DFT results

Q: What does r2SCAN give for an O atom (bonded to 1 In, 1 Ga and 1 Zn; 3.18 Å from the defect) at an O vacancy holding two H (charge 0; as two H on metals; the missing O was bonded to 2 In and 1 Ga; nearest metals Ga at 1.9 Å, In at 2.3 Å, In at 2.3 Å, In at 3.5 Å and Zn at 4.0 Å) in underdense amorphous InGaZnO₄ of density 4.75 g/cm³ (remark: such values missed their lab check; a learned potential made the glass; the sign means little, as η is near 1)?
A: The quadrupole coupling C_Q of ¹⁷O is -4.13 MHz and the field-gradient asymmetry η is 0.92.